The reaction Ru(C6H6)(chd) → C12H13Ru* + H* (by C-H scission; Ru(C6H6)(chd) = (benzene)(1,3-cyclohexadiene)ruthenium) at a full inhibitor layer of acetic acid (bound by AcOH → C2H3O2* + ½ H2; 7.6 per nm²), less one molecule per cell, on Ru(0001) (clean surface) (1.57 nm² periodic slab, gas held at 10 Pa) was studied in transition-state theory on optB88-vdW//r²SCAN+rVV10 (remark: not checked against measurements; with estimated vibrations), where its Arrhenius activation energy of the reaction from the adsorbed state (250 °C) equals 2.37 eV, its log10 of the rate constant of the reaction from the adsorbed state in s⁻¹ (250 °C) equals -10.0, its log10 of the reverse rate constant in s⁻¹ (250 °C) equals 8.9 and its log10 of the reaction probability per collision (250 °C) equals -22.6.
Within transition-state theory on ωB97M-V//r²SCAN+rVV10, the reaction Ru(tmm)(CO)3 → Ru(tmm)(CO)2* + CO (Ru(tmm)(CO)3 = tricarbonyl(trimethylenemethane)ruthenium) at a full inhibitor layer of (tert-butyl)(dimethylamino)dimethylsilane (bound by SiMe2(tBu)(NMe2) + H* → SiC6H15* + C2H7N; 2.1 per nm²), less one molecule per cell, on OH-terminated amorphous SiO2 (4.1 OH nm⁻²) (1.45 nm² periodic slab, gas held at 10 Pa) (remark: not checked against measurements; one patch of a glass that a learned potential made; the slab has a lower form; with estimated vibrations) is found to have a Arrhenius activation energy of the reaction from the adsorbed state (250 °C) of 1.59 eV, a log10 of the rate constant of the reaction from the adsorbed state in s⁻¹ (250 °C) of -3.4, a log10 of the reverse rate constant in s⁻¹ (250 °C) of 9.7 and a log10 of the reaction probability per collision (250 °C) of -14.8.
Within transition-state theory on r²SCAN+rVV10, the reaction NH2* + PhCOOH → C7H5O2* + NH3 (PhCOOH = benzoic acid) on a-Si3N4 with 4.3 NH2/nm² and 4.3 NH/nm² (1.16 nm² periodic slab, gas held at 10 Pa) (remark: this method missed its lab check on sticking probabilities; its edge-sharing tetrahedra may be unusually reactive; one patch of a glass that a learned potential made; the slab has a lower form) is found to have a Arrhenius activation energy of the reaction from the adsorbed state (250 °C) of 0.96 eV, a log10 of the prefactor of the reaction from the adsorbed state in s⁻¹ (250 °C) of 12.8, a log10 of the rate constant of the reaction from the adsorbed state in s⁻¹ (250 °C) of 3.5, a log10 of the reverse rate constant in s⁻¹ (250 °C) of 3.9 and a log10 of the reaction probability per collision (250 °C) of -3.9.
The reaction [C2H3O2]* + Ru(EtCp)2 → EtCp* + [C2H3O2]Ru(EtCp)* (Ru(EtCp)2 = bis(ethylcyclopentadienyl)ruthenium) at a full inhibitor layer of acetic acid (bound by AcOH → C2H3O2* + ½ H2; 6.7 per nm²) on Cu(111) (clean surface) (1.48 nm² periodic slab, gas held at 10 Pa) was studied in transition-state theory on optB88-vdW//r²SCAN+rVV10 (remark: not checked against measurements; a surface atom is drawn up, over an unknown barrier; from a constrained structure, not a true saddle; with estimated vibrations), where its Arrhenius activation energy of the reaction from the adsorbed state (250 °C) equals 4.10 eV, its log10 of the rate constant of the reaction from the adsorbed state in s⁻¹ (250 °C) equals -25.7 and its log10 of the reaction probability per collision (250 °C) equals -38.6.